Simulation summary

Calculations on Al-site Ag (Ag_Al) in magnesium aluminum oxide (Cmcm) (site fraction 1/12) with hybrid DFT (HSE06) yield a cell parameter a of 2.815 angstrom, a b of 9.265 angstrom, a lattice constant c of 9.370 angstrom, an average distance from the impurity site to the 6 nearest atoms of 2.091 angstrom and a ΔV_atom/V_atom of 2.829 %.